According to LAK on r2SCAN geometries, an In atom (bonded to 6 O; 3.75 Å from the defect) at interstitial H (charge -1; as H on metal; nearest metals Zn at 1.7 Å, Zn at 1.9 Å, In at 2.2 Å, Ga at 2.7 Å and Ga at 3.1 Å) in amorphous InGaZnO4 cooled from the melt at 3 K/ps (remark: such values missed their lab check, which had only other elements; a learned potential made the glass; usually not the lowest form at this charge; includes a lasting rearrangement of the glass) has a C_Q(¹¹⁵In) of 158 MHz.